Within r²SCAN+rVV10, MoOF4 adsorbed on a full inhibitor layer of bis(dimethylamino)dimethylsilane (bound by SiMe2(NMe2)2 → SiC6H17N2* + ½ H2; 2.0 per nm²), less one molecule per cell, on bare molybdenum(110) (1.54 nm² cell) is found to have a nearest-neighbour distance from the molecule's O to surface Mo of 2.05 Å, a closest Mo···Mo contact between the adsorbed molecule and the surface of 2.60 Å, a vertical position of the precursor's Mo atom relative to the topmost non-hydrogen atom of the unperturbed layer, positive above of -2.7 Å and a sum of the Bader net atomic charges over the adsorbed molecule of -2.41 e.